Task: estimate the DFT (r2SCAN) result for tetragonal TiCoPd2 (space group #123).
Answer: E_form -0.47 eV atom⁻¹

Task: estimate the DFT (r2SCAN) result for monoclinic LaAu3C3 (space group #10).
Answer: cell volume per atom 19.2 A^3/atom

Q: What does r2SCAN+rVV10 give for monoclinic CaLa2IrO6 (space group #14) (remark: the magnetic order is undecided)?
A: The net magnetization is 0.10 μ_B/atom.

Q: What does r2SCAN+rVV10 give for Pd2O(SO4) (space group P-1)?
A: The calculated density is 5.58 g/cm^3, the energy above the convex hull of competing phases is 231 meV atom⁻¹, the cohesive energy is 4.02 eV atom⁻¹ and the N(E_F) is 0.40 per eV per atom.

Q: What does DFT (r2SCAN) give for Al4Si4C7 (space group R-3m)?
A: The net magnetization is 0.00 μ_B/atom.

Q: What does DFT (r2SCAN) give for triclinic MgSc2NbO5N (space group #1)?
A: The theoretical band gap is 3.55 eV.

Q: What does DFT (r2SCAN) give for Hf3Ta2InGaSi (space group P21/m)?
A: The theoretical band gap is 0.00 eV.

Q: What does DFT (r2SCAN) give for triclinic Li4NbO5 (space group #2)?
A: The modulus of rigidity is 53 GPa and the Young's modulus (Y) is 132 GPa.

Task: estimate the DFT (PBEsol) result for rhombohedral NbMnBe2 (space group #166).
Answer: maximum local magnetic moment 1.60 Bohr magnetons, magnetization 0.00 T, absolute value of the spin polarization at E_F 0.00 % and energetic preference for ferromagnetism over the lowest-lying alternative ordering -16 meV per magnetic atom

Q: What does DFT (r2SCAN) give for monoclinic TiCr2Ir3 (space group #12)?
A: The net magnetization is 0.00 μ_B/atom.

Task: estimate the DFT (r2SCAN) result for monoclinic Cs5Li3Al6TiF30 (space group #8).
Answer: E_form -3.65 eV atom⁻¹

Q: What does DFT (r2SCAN) give for tetragonal Mn3Ir7Al6 (space group #99)?
A: The cell volume per atom is 13.6 A^3/atom.

Task: estimate the DFT (r2SCAN) result for orthorhombic CaPbO3 (space group #62).
Answer: E_form -1.95 eV atom⁻¹

Q: What does DFT (PBEsol) give for tetragonal Ir2ReO6 (space group #136) (remark: the magnetic order is undecided)?
A: The maximum local magnetic moment is 0.29 Bohr magnetons, the magnetization is 0.07 T, the absolute value of the spin polarization at E_F is 10 % and the energetic preference for ferromagnetism over the lowest-lying alternative ordering is 1 meV per magnetic atom.

Q: What does DFT (r2SCAN) give for trigonal Ag2MgO2 (space group #164) (remark: the magnetic order is undecided)?
A: The net magnetization is 0.07 μ_B/atom.

Q: What does r2SCAN+rVV10 give for a (01-11)-oriented trigonal CsRb2I2 surface (space group #164)?
A: The specific surface energy is 0.14 J m⁻².

Q: What does DFT (r2SCAN) give for tetragonal V4Si (space group #115)?
A: The theoretical band gap is 0.00 eV.

Task: estimate the r2SCAN+rVV10 result for NbVO4F2 (space group Pmn21) (no spin).
Answer: E_form -2.84 eV atom⁻¹

Q: What does DFT (r2SCAN) give for GdO (space group P4/mmm)?
A: The calculated density is 6.78 g/cm^3, the cohesive energy is 6.29 eV atom⁻¹ and the N(E_F) is 0.241 per eV per atom.

Q: What does DFT (r2SCAN) give for a (101)-oriented orthorhombic CoNi4Cu surface (space group #47)?
A: The work function Φ is 4.93 eV.

Q: What does r2SCAN+U give for α-PbO2-type ZnF2?
A: The net magnetization is 0.00 μ_B/atom.

Task: estimate the PBEsol+DMFT at 600 K with a fixed double counting result for orthorhombic V4Pd3Cu (space group #21) (double counting: fixed, bands: pbesol, kelvin: 600).
Answer: DMFT magnetic-ion character of the band-edge states (lesser of the two edge values, 0 if there is no gap or a broad band defines it) 0.00 %

Task: estimate the DFT (r2SCAN) result for a (100)-oriented tetragonal MnPdZn surface (space group #123).
Answer: specific surface energy 1.31 J m⁻²

Task: estimate the DFT (r2SCAN) result for monoclinic NaNiO2 (remark: the magnetic order is undecided).
Answer: net magnetization 0.25 μ_B/atom

Task: estimate the DFT (r2SCAN) result for monoclinic MgAl2GeN4 (space group #7).
Answer: E_form -1.17 eV atom⁻¹

Task: estimate the r2SCAN+U result for monoclinic Sc2GaTiO5 (space group #6).
Answer: E_form -3.12 eV atom⁻¹

Task: estimate the DFT (r2SCAN) result for tetragonal ordered CuIn0.5Ga0.5S2 (space group #121).
Answer: E_form -0.67 eV atom⁻¹

Task: estimate the r2SCANh result for olivine-type Mg2GeS4.
Answer: E_form -1.19 eV atom⁻¹

Q: What does G0W0 from r2SCAN (with r2SCAN's spin-orbit coupling added) give for Ba2Sr3(BO3)3Cl (space group C2221)?
A: The theoretical spin-orbit-corrected G0W0 minimum direct gap is 6.66 eV and the theoretical ΔE_g (direct minus fundamental, SOC-corrected G0W0) is 0.08 eV.

Q: What does r2SCAN+U give for monoclinic Li8Mn3Ge4O15 (space group #8)?
A: The bulk elastic modulus is 77 GPa.

Q: What does hybrid DFT (HSE06) give for tetragonal Mo2SiO5 (space group #141)?
A: The maximum local magnetic moment is 1.60 Bohr magnetons and the magnetization is 0.00 T.

Task: estimate the DFT (r2SCAN) result for Ti6Mo2Mn11 (space group P-6m2).
Answer: theoretical band gap 0.00 eV